Simulation summary

W(110) (clean surface), Hf atom (in Br4Hf; bonded to 4 Br, and to 4 W of the surface) of reacted HfBr4 (split into Br2Hf (on W) and 2 × Br (on W)), coverage 0.88 per nm² | r2SCAN+rVV10 (remark: other products may be lower) | shortest bond length Hf-Br: 2.59 Å | longest bond length Hf-Br: 3.23 Å | shortest bond length Hf-W (to the surface): 2.75 Å | longest bond length Hf-W (to the surface): 3.10 Å | height above the adsorbate-free surface's top heavy atom: 2.2 Å